DFT results

1. a-HfO2 with OH coverage of 6.7 nm⁻², O atom (bonded to C, and to Hf of the surface; accepting an H bond from O) of intact adsorbed HCHO, coverage 0.84 per nm²: r²SCAN ΔSCF on r²SCAN+rVV10 geometries (remark: its lab check passed, but had no case like this; one small patch, and a learned potential made the glass; at best metastable, as a reacted form is lower; a bond of the surface opens) O 1s core-level binding energy (CLBE, from the surface's pre-adsorption vacuum level, aligned to one measured peak) 536.08 eV, O 1s CLS relative to the substrate component 1.73 eV, O 1s core-level shift excluding final-state screening, relative to the same line of the substrate 0.58 eV, final-state component of the O 1s CLS (referenced to the substrate line) 1.15 eV
2. amorphous In-Ga oxide (In:Ga = 1:1), O atom (bonded to 2 In and 1 Ga; 3.33 Å from the defect) at an O vacancy holding one H (charge +1; as H on metal; the missing O was bonded to 1 In and 2 Ga; nearest metals Ga at 1.6 Å, In at 2.1 Å, Ga at 2.1 Å, In at 3.5 Å and Ga at 3.7 Å): r2SCAN (remark: not checked against measurements; a learned potential made the glass; without the cell's charged background, about 0.2 eV higher per unit of positive charge; with the core hole its sign may differ) initial-state oxygen 1s core-electron binding energy minus its mean value in the film without defects 0.27 eV, defect-induced initial-state shift in the O 1s binding energy of the same atom 0.28 eV
3. the aqueous oxidation of the Si-B bond of SiH2(OH)-BH3⁻ (a cluster model of boron-doped silicon) by H2SO5, 3 further explicit waters, etchant at 1 mol/L, its parts already together, multistep oxidation: PBE0-D3(BJ)/SMD//B3LYP-D4 (remark: this method missed its lab check) Gibbs energy of the fourth transition state relative to the separated reactants (B-O forms, Si-B breaks, O-O breaks and 2 H transfers, 25 °C) 51.1 kJ/mol, relative Gibbs energy of the post-reaction complex (25 °C, separated reactants as zero) -478.8 kJ/mol
4. second intermediate in the aqueous cleavage of the Si-O bond of Si(OSiH3)2(OH)-OH (a cluster model of SiO2) by HF with H3PO4, 3 further explicit waters, etchant at 1 mol/L, its parts already together, associative path; at this point: adduct: B3LYP-D4/C-PCM silicon–oxygen separation along the bond to the leaving group 1.759 Å, Si-F bond length (entering group) 1.699 Å, angle of the new bond relative to the bond to the leaving group 86 deg
5. gas-phase ligand-exchange intermediate (reactants CuI + TiCl4, products CuCl + TiCl3I), singlet, with both the old and the new bonds: ωB97X-D3(BJ) Cu–I distance (bond broken in the reaction) 2.41 Å, Cu-I Mayer bond order (bond broken by the reaction) 0.70, Ti–Cl distance (bond broken in the reaction) 2.58 Å, Ti-Cl Mayer bond order (bond broken by the reaction) 0.54, Cu–Cl distance (bond formed in the reaction) 2.14 Å, Cu-Cl MBO (bond formed on reaction) 0.67
6. initially clean GaAs(110) with 6.7 adsorbed HCl molecules per nm², removal of one surface atom as AsCl3(g), 1.35 nm² cell: HSE06//r²SCAN+rVV10 (remark: not checked against measurements; a rebuilt layer, which a real surface needn't reach; an upper bound) lowest removal energy found among the sites, with any ligands supplied by the surface 3.62 eV
7. aqueous-phase scission of the zinc–selenium bond in Zn(OH)(H2O)2-SeH (a molecular model for ZnSe) by H3PO4, 3 further explicit waters, etchant at 1 mol/L, a path on which the metal first binds the new group: B3LYP-D4/C-PCM (remark: this method missed its lab check; the metal has fewer neighbors than in many solids, so may react far more easily than its film; the metal may hold too few waters; ωB97M-V's barriers on metals are below measured ones) Gibbs free energy increase at 25 °C between the two points that define the ωB97M-V barrier 61.2 kJ/mol
8. adsorbed S monomer on ML 1T-PtS2: HSE06//r²SCAN+rVV10 (remark: the same calculation in r2SCAN+rVV10 missed its lab check on barriers) minimum activation energy for surface diffusion by hopping 1.413 eV
9. non-crystalline Ga-Zn oxide of metal composition Ga:Zn = 1:2, Zn atom (bonded to 4 O at 1.86 to 2.21 Å), defect-free, quenched sample 4: r²SCAN with semicore states (remark: such values missed their lab check; a learned potential made the glass) C_Q(⁶⁷Zn) 46.8 MHz
10. silicon carbide (SiC) (P63mc, #186), N on Si's site at the Si core of the basal 30° Shockley partial, 4H polytype, Burgers vector 1/3⟨1-100⟩, line along ⟨11-20⟩, glide plane (0001), core structure: glide set, with its core atoms paired along the line, one defect per 12.3 Å of line: HSE06 on r²SCAN geometries (remark: the same calculation in r2SCAN missed its lab check in Si) Eb to the dislocation (Eb > 0 attractive), EF − E_VBM = 0.72 eV 2.88 eV, Eb to the dislocation (Eb > 0 attractive), EF − E_VBM = 2.96 eV 3.40 eV
11. boron arsenide (BAs) (F-43m, #216), in compression along [100], other stresses relaxed: PBEsol σ_true (compression positive) at compressive strain ε = 24% 29.2 GPa, σ_true (compression positive) at compressive strain ε = 26% 28.9 GPa, σ_true (compression positive) at compressive strain ε = 28% 28.5 GPa
12. the reaction TaF5* → TaF4* + F* on Al-terminated Al3Ta(110) precovered with 3.6 CH3CH(CH2)CH3 per nm², 1.4 nm² cell: optB88-vdW//rev-vdW-DF2 (remark: the same calculation in rev-vdW-DF2 missed its lab check on clean surfaces' barriers; the layer rearranges into a higher form than its reference, and a lower one may exist; any barrier to entering the layer is left out) energy of the activated complex relative to the reactant in the gas phase -1.28 eV
13. fifth transition state in the aqueous cleavage of the Si-N bond of Si(NH2)2(OH)-NHSiH3 (a cluster model of silicon nitride) by HF, 2 further explicit waters, etchant at 1 mol/L, associative path; at this point: H transfer: B3LYP-D4/C-PCM silicon–nitrogen separation along the bond to the leaving group 1.915 Å, imaginary frequency magnitude 562 cm^-1
14. Ga2O3 in the amorphous phase, Ga atom (neighbours O at 1.95, 2.00, 2.09, 2.32 and 2.34 Å; H at 1.55 Å; nearest metal Ga at 3.07 Å; 1.55 Å from the defect) at interstitial H (charge -1; as H on metal; nearest metals Ga at 1.6 Å, Ga at 2.8 Å, Ga at 2.9 Å, Ga at 3.0 Å and Ga at 3.2 Å): LAK on r²SCAN geometries (remark: such values missed their lab check; a learned potential made the glass; usually not the lowest form at this charge) quadrupole interaction constant C_Q of the ⁷¹Ga nucleus -37.5 MHz, η (EFG) 0.49
15. hydroxylated α-Al2O3(0001), with 15.3 bridging OH per nm², band of the O-H stretch of weakly hydrogen-bonded OH bonded to two Al (3 modes per cell) at the reacting site after the step O-H* + HfBr4 → O-HfBr3* + HBr, 1.4 nm² cell: r²SCAN+rVV10 (remark: such values missed their lab check in r2SCAN+rVV10; the product may have lower forms; rough for a hydrogen-bonded group) anharmonic frequency (Morse estimate) 3481 cm^-1
16. unmodified AlN (10-10) surface, ordered monolayer of the phosphonic acid C12H11O3P (R-PO(OH)2 → RPO3H* + H*, R = biphenyl-4-yl, H* on a surface anion), 4.32 molecules per nm², 2 per cell: optB88-vdW on rev-vdW-DF2 geometries (remark: this kind of calculation missed its lab check; such changes were mostly too negative; protons moved, so the layer isn't quite the equation's product; the molecules pull a cation off the surface, and may etch it) work function change upon coating (vacuum level shift, no band bending) -1.46 eV